Cs₂LiNaS₂ (C2/m) by HSE (remark: doubtful: it includes the strain energy of another functional's geometry) => formation energy -1.0 eV per atom
Al₂GaSb₃ (Imm2) by GGA-PBEsol => calculated smallest direct gap 0.892 eV
Al₂SeSn (I4̄2d), +1% equibiaxial strain in (110) by HSE => calculated band gap 1.5 eV
CuRu₃ (Pmmm) by r²SCAN => density of states within about 0.2 eV of the Fermi level 1.051 states/eV per atom, mean Fermi velocity 3.735 10⁵ m/s, Drude plasma energy (mean over directions) 6.391 eV, resistivity times mean free path, ρλ (mean over directions) 5.808 10⁻¹⁶ Ω m²
CoNiRuSc₃ (I4/mmm) by GGA-PBEsol => formation energy -0.5 eV per atom
TaAlPt3 (Cmcm) by r²SCAN (remark: without LO-TO splitting) => highest zone-center phonon 266 cm⁻¹
L12 TiCo3 (Pm-3m), +1.2% biaxial strain in the (110) plane by BLYP+SOC => calculated band gap 0.0 eV
GeTi (P6̄m2) by MS-B86bl => volume 22 Å³ per atom
GaMgZn (F4̄3m) by r²SCAN => volume 19 Å³ per atom
Ag₂Al₂Mg (C2/m), +3.6% equibiaxial strain in (001) by EAM (force field) (remark: doubtful: it relaxed to a cell whose proportions differ from the given one's by over 8%) => energy relative to the unstrained cell 15.87 meV/atom, mean in-plane stress, positive in tension 3.748 GPa
AgCo₂Ni₃ (P4/mmm), -0.75% equibiaxial strain in (001) by LDA => magnetic moment 0.9 μB per atom
YHfAl (P4/nmm) by GGA-PBEsol => resistivity times mean free path, ρλ (in the basal plane) 18.75 10⁻¹⁶ Ω m², resistivity times mean free path, ρλ (along c) 19.01 10⁻¹⁶ Ω m², Poisson's ratio (Hill average) 0.325, longitudinal speed of sound in a polycrystal 4.038 km/s, transverse speed of sound in a polycrystal 2.057 km/s, elastic Debye temperature 238.8 K
CaFeCoP2 (I-4m2) by GGA-PBEsol => bulk modulus 119 GPa
β-SrBr2 (Fm-3m) by PET-OMAD-S (machine-learned potential) => elastic constant C44 6.17 GPa, highest zone-centre vibration of the computed cell 132.9 cm⁻¹, Poisson's ratio (Hill average) 0.341, longitudinal speed of sound in a polycrystal 3.257 km/s, transverse speed of sound in a polycrystal 1.602 km/s, elastic Debye temperature 167.8 K
CoRu3Ni4 (P4/mmm) by WC (remark: doubtful: it includes the strain energy of another functional's geometry) => formation energy 0.2 eV per atom
Mo₆NiRu (Pm3̄) by MS1 => density of states within about 0.2 eV of the Fermi level 1.183 states/eV per atom
HgNa₂Se₂ (I4/mmm) by GGA-PBEsol => mean electronic relative permittivity 4.645, long-wavelength refractive index (mean over directions) 2.155, lowest optical phonon at the zone centre (negative if imaginary) -25.78 cm⁻¹
AlNiSr₂ (R3m) by OFR2 => calculated band gap 0.0 eV
AuCuLu₂ (Fm3̄m), at the lattice parameters of Y₂CuAu by r2SCAN+SOC => density of states within about 0.2 eV of the Fermi level 0.505 states/eV per atom
Nb₄Ta₃ (I4/mmm), -2.4% equibiaxial strain in (001) by HSE => volume 18 Å³ per atom
AgBaScSeTe₂ (Cmcm) by GGA-PBEsol => hole mass (harmonic mean over directions) 0.271 m_e, shear modulus (Hill average) 26.27 GPa, Young's modulus (Hill average) 66.46 GPa, highest zone-centre vibration of the computed cell 215.0 cm⁻¹, energy of mixing from BaScAgSe3 and BaScAgTe3 in the Cmcm structure -0.303 meV/atom, Poisson's ratio (Hill average) 0.265
TiSiSb (P4/nmm) by r²SCAN => phonon-limited resistivity at 300 K 24 μΩ cm
As₃Cd₄Cs (P4/mmm) by r²SCAN (remark: without LO-TO splitting) => highest zone-center phonon 184 cm⁻¹
BiPtTe (Pmn2₁), +1.6% uniaxial deformation along [001] by GGA-PBEsol => lowest optical phonon at the zone centre (negative if imaginary) 51.61 cm⁻¹